* hydroxyl-terminated wurtzite ZnO(0001) with bridging OH at a surface density of 5.6 nm⁻², surface O atom (bonded to H and Zn, and to Cl of the adsorbate; 0.6 Å above the adsorbate-free surface's top heavy atom) beside intact adsorbed Cl2, surface coverage 0.92 nm⁻²: r²SCAN on r²SCAN+rVV10 geometries (remark: the slab has an unscreened polarization field; partly dissociated, with a bond stretched by over 18%; at best metastable, as a reacted form is lower; a bond of the surface opens) Bader charge of O (ground state) -1.00 e
* SiO2 on Si0.75Ge0.25(110) strained to Si, Si dangling bond (backed by three Si, a centre of the Pb family) with added Cl near the interface, 0.8 Å into the Si0.75Ge0.25 from interface 2: HSE06 (remark: one site in one model; the site was built around H, so may be tight; a lower structure may be missing; not checked against measurements) passivation reaction energy (negative if exothermic) exchanging atoms with Cl2 molecules (Fermi level at mid-gap of Si0.75Ge0.25) -1.60 eV, passivation reaction energy (negative if exothermic) from HCl, releasing 1/2 H2 (Fermi level at mid-gap of Si0.75Ge0.25) -0.62 eV
* Si in place of C close to the boundary between the SiO₂ film and the 4H-SiC(11̄00) substrate, a-SiO₂ side, 0.2 Å from interface 2, local coordination 1 O + 3 Si: HSE06 (remark: one site in one model) net spin moment (charge state -2) 0.00 μB, length of the Si atom's shortest bond, to O (charge state -2) 1.745 Å, intrinsic atomic orbital (IAO) charge of the Si atom (charge state -2) 0.08 e
* defect complex of C_O and H near the interface of amorphous SiO₂ on amorphous InGaZnO₄, within non-crystalline InGaZnO₄, 2.2 Å from interface no. 2: HISS (remark: one site in one model; one charge is only metastable; the glass itself may hold the carrier; includes a wider rearrangement of the stack; an unsure charge correction; the same calculation in HSE06 missed its lab check) transition level above valence band of amorphous InGaZnO4 (+3/+2) 3.65 eV
* bare In₀.₅Ga₀.₅As(110) surface, surface Ga atom (bonded to 3 As, and to N of the adsorbate; 0.6 Å below the adsorbate-free surface's top heavy atom) beside intact adsorbed aniline, surface coverage 0.69 nm⁻²: HSE06 ΔSCF on r²SCAN+rVV10 geometries (remark: its lab check passed, but had no case like this; the alloy is an ordered stand-in; its calibration, in a metal, may not carry over) core-level Ga 2p3/2 binding energy (from the vacuum level of the adsorbate-free surface, calibrated to one measured line) 1121.90 eV
* α-cristobalite SiO2(101) with 4.9 single silanols per nm², loss peak (mostly the O-H stretch of OH bonded to Hf; the lower in wavenumber of 2 such) in the infrared difference spectrum (after less before, reacting groups only, field normal to the surface, 20 cm-1 line width) of the step Hf-O-H* + TiCl4 → Hf-O-TiCl3* + HCl (earlier: HfCl4 binds at O-H and loses Cl as HCl, then H2O replaces the grafted group's Cl with OH, releasing HCl (three times)), 1.6 nm² cell: r²SCAN+rVV10 (remark: not checked against measurements; the product may have lower forms) infrared intensity lost (per cell, as that of one line of the same height) 16 km/mol
* Si₂H₆ adsorbed on Ti₅Si₃(0001) exposing both Si and Ti atoms: rev-vdW-DF2 (remark: this method missed its lab check on binding energies; the program warned about an electronic state) harmonic free energy of adsorption at 10 Pa (200 °C) -1.31 eV, harmonic free energy of adsorption at 10 Pa (300 °C) -1.06 eV, harmonic free energy of adsorption at 10 Pa (400 °C) -0.81 eV
* hexagonal La₂O₃, clean (0001) surface, ordered monolayer of the sulfonic acid C4H10O3S (R-SO3H → RSO3* + H*, R = butyl, H* on a surface anion): r²SCAN+rVV10 on rev-vdW-DF2 geometries (remark: this kind of calculation missed its lab check; at one density or more, includes a rearrangement of the surface) packing density with the lowest energy per molecule (out of 2.99, 3.74 and 4.99) 3.74 molecules/nm²
* the second transition state in the aqueous cleavage of the Si-O bond of Si(OSiH3)F2-OSiH3 (a cluster model of SiO2) by H3PO4, 2 further explicit waters, etchant at 1 mol/L, associative path; at this point: H transfer: B3LYP-D4/C-PCM Si-O distance (bond to the leaving group) 1.819 Å, magnitude of the imaginary frequency 525 cm-1
* bare Si(100), with buckled dimers (p(2×2)), surface Si atom (bonded to 3 Si, and to Si of the adsorbate; 0.4 Å below the adsorbate-free surface's top heavy atom) beside intact adsorbed SiH2(NEt2)2, coverage 0.42 per nm²: PBEsol ΔSCF on r²SCAN+rVV10 geometries (remark: its lab check passed, but had no case like this; partly dissociated, with a bond stretched by over 18%; at best metastable, as a reacted form is lower) core-level Si 2p3/2 binding energy (from the vacuum level of the adsorbate-free surface, calibrated to one measured line) 104.31 eV, core-level Si 2p3/2 binding-energy shift (relative to the substrate's own line) -0.03 eV
* layered hexagonal phase of AlN containing zinc at 8.33% and titanium at 8.33% of the cation sites, constrained to stay flat, on a wurtzite-phase (0001) template at +2% epitaxial strain, single quasirandom Al₄₀Zn₄Ti₄N₄₈ supercell: HSE06 on r²SCAN+rVV10 geometries (remark: this method missed its lab check) theoretical band gap (counting any defect levels) 2.35 eV
* polar o-phase (Pca21) Hf₀.₅Zr₀.₅O₂(001) with RuAl(110) top and bottom contacts shorted together, 8 cation planes thick, ordered alloy, CsCl-type RuAl strained to fit the film, abrupt single-domain model, polarization counted from cubic fluorite, with 1/2 O removed and 1/2 F added for each outermost cation at its top interface, polarized away from the top interface, at the interface that the polarization points away from: r²SCAN+rVV10 (remark: not checked against measurements) distance from the film's outermost cations to the electrode's first plane 2.85 Å, buckling of the electrode's first plane 0.39 Å, Bader charge of the nearer half of the electrode 1.92 e/nm², mean Bader charge of the film's outermost F -0.88 e, mean Bader charge of the film's outermost O -1.35 e, greatest height of the film's F beyond its outermost cations 1.41 Å